Calculated properties

Calculations on La on Hf's site in a stack of amorphous HfO2 between W(110) electrodes with 6.2 more O per nm² (2.7 Å from the electrode's outer plane at interface 1, at a site bonded to 7 O, 8.8×10¹³ per cm²) with HSE06 hybrid DFT (remark: one site in one model) yield a Bader charge transfer from defect to electrode, in electrons gained by the electrode of -0.13 and a Bader effective charge of the La atom (negative = electrons gained) of 2.13 e.
With r²SCAN+rVV10, we obtain for a P4mm PbTiO3(001) ferroelectric capacitor with SrO-terminated SrVO3(001) top and bottom electrodes in short circuit (17 cation planes thick, ending in TiO2, cubic perovskite SrVO3 strained to fit the film, abrupt single-domain model, planes counted from the interface that the polarization points away from) (remark: not checked against measurements) a N(E_F) in cation plane 1 of 0.0065 per eV per cation, a N(E_F) in cation plane 2 of 0.00027 per eV per cation, a N(E_F) in cation plane 3 of 0.00019 per eV per cation, a N(E_F) in cation plane 4 of 1.3e-05 per eV per cation, a N(E_F) in cation plane 5 of 8.9e-06 per eV per cation and a N(E_F) in cation plane 6 of 6.5e-06 per eV per cation.
With transition-state theory on r²SCAN-D4//PBE0-D3(BJ), we obtain for the gas-phase reaction TaCl4(NHEt) → TaHCl4 + HN=CHMe (remark: not checked against measurements; the saddle lies below the separated products) a log10 k∞ (s⁻¹) at 200 °C of -4.2, a log10 k∞ (s⁻¹) at 300 °C of -1.2 and a log10 k∞ (s⁻¹) at 400 °C of 1.0.
Calculations on Re on Ru's site at the top of the slip by 1/3[1-100] on (0001) in Ru in P63/mmc with r2SCAN meta-GGA yield a QTAIM charge of Re in the site adjacent to the fault plane of 0.32 e, a nearest-neighbor distance of Re on the site nearest the fault plane of 2.63 Å, a Bader charge of Re far from the fault of 0.36 e, a nearest-neighbor distance of Re far from the fault of 2.635 Å and a defect relaxation volume away from the fault, in the bulk-like region of 1.1 Å^3.